First-principles data

Crystal, System, Functional, Remark, Nearest Mo neighbor distance of the Co solute [angstrom], Bader charge of solute Co [e], Magnetic moment of the Co solute (Hirshfeld) [Bohr magnetons], Voronoi cell volume of the Co solute [Å³]
"Co at the Mo/TaN coincidence phase boundary, (110) plane of Mo against the N-terminated (0001) plane of WC-type TaN", "most favorable segregation site, 1 solute per 1.05 nm², supercell with 15:14 surface cells, rotation angle 0.4°, in-plane strains in TaN of 1.4% and -0.7%", r2SCAN, "an idealized interface, with no sites tried inside the TaN", 2.61, -0.33, 1.80, 15.4